Simulation summary

formula & case & functional & remark & permeation barrier (highest point on the lowest-barrier path through the glass, relative to the free gas) [eV] & energy barrier for diffusion along the easiest path through the glass (highest point minus lowest-energy site) [eV] \\
\hline
a-GeSe$_{2}$ & one HCl molecule, at the bottleneck in one periodic cell, closest contact 2.04 Å between H of the gas and Se of the glass, opening centred 2.19 Å from the nearest atom of the undisturbed structure & rev-vdW-DF2 on r2SCAN+rVV10 geometries & not checked against measurements; a learned potential made the glass & 0.38 & 0.86 \\
amorphous SiO$_{2}$ structure of typical density obtained via bond-switching moves & one Cl2 molecule, at one cell's bottleneck, in a ring of 8 Si and 8 O atoms, centred 2.41 Å from the nearest atom of the undisturbed glass, closest contact Cl to O 2.65 Å & r2SCAN on r2SCAN+rVV10 geometries & not checked against measurements; the glass is a bond-switching model & 2.06 & 1.88 \\